Computed values

Formula & Space group & Method & Average QTAIM atomic volume of Ce [Å^3] & Average QTAIM atomic volume of Rh [Å^3] & Average QTAIM atomic volume of Si [Å^3] \\
\hline
Ce4Rh4Si3 & No. 15 & DFT-r2SCAN & 20.1 & 21.1 & 17.7 \\